First-principles data

compound & symmetry & system & theory & result \\
\hline
Mg$_2$ScSbO$_6$ & #146 & neutral O vacancy (V$_\text{O}$) (site 2 of 2), 40-atom cell & GW (G0W0 from r2SCAN) & calculated widest DOS gap near the Fermi level E$_F$ 4.205 eV; calculated electronic gap between occupied and empty levels 4.205 eV \\
Pd$_3$Ag$_2$Sn & #10 & - & PBEsol & density of states within about 0.4 eV of the Fermi energy 0.328 states/eV per atom; Voigt–Reuss–Hill shear modulus 35.52 GPa; modulus of elasticity (Hill average) 98.88 GPa; Poisson's ratio (Voigt–Reuss–Hill average) 0.392; longitudinal acoustic velocity (polycrystalline average) 4.211 km/s; transverse elastic wave velocity in the polycrystal 1.776 km/s \\